First-principles data

According to r2SCAN+rVV10, the (001) surface of Ca3CrN3 (space group Cmcm) (7.5 Å thick layer) (remark: doubtful: the cells may be in different spin or electronic states, so their differences needn't come from the stated change) has a magnetization M of 0.05 Bohr magnetons per atom.